Simulation summary

crystal  system  functional  remark  quadrupole coupling C_Q of ²H [MHz]  field-gradient asymmetry η
melt-quenched amorphous InGaZnO4 (quench rate 270 K/ps)  H atom (of a hydroxyl; nearest O at 0.975 and 2.21 Å; its O has Zn at 2.08 Å (which has 5 O), Zn at 2.11 Å (4 O), In at 2.19 Å (5 O)) at interstitial H (charge +1; as a hydroxyl; nearest metals Zn at 2.5 Å, Zn at 2.5 Å, In at 2.7 Å, Ga at 3.0 Å and Ga at 3.0 Å)  HSE06 on r²SCAN geometries  such values missed their lab check, which had only other elements; a learned potential made the glass  0.271  0.04